Computed values

Crystal  System  Functional  Remark  Result
Ru(0001), with a full layer of H in fcc hollows  inhibitor layer of butanethiol (bound by BuSH → C4H9S* + ½ H2), 1.57 nm² cell  optB88-vdW//r2SCAN+rVV10  r2SCAN+rVV10 missed its lab check on layers' densities and losses; this layer may not form  differential reaction energy per molecule between coverages of 0 and 0.6 nm⁻² -0.48 eV
OH-terminated amorphous HfO₂ (6.7 OH nm⁻²)  reaction O-H* + HfCp(OMe)3 → O-Hf(C5H5)(OMe)2* + MeOH (HfCp(OMe)3 = (cyclopentadienyl)trimethoxohafnium) at a full inhibitor layer of (dimethylamino)trimethylsilane (bound by SiMe3(NMe2) + H* → SiC3H9* + C2H7N; 2.5 per nm²), slab cell with a surface area of 1.19 nm²  r2SCAN+rVV10  one patch of a glass that a learned potential made  d_short(H-O) of the reacting pairs at the TS 1.10 angstrom; longer of the two reacting H-O distances at the TS 1.31 angstrom; d_short(Hf-O) of the reacting pairs at the TS 2.08 angstrom; longer of the two reacting Hf-O distances at the TS 2.62 angstrom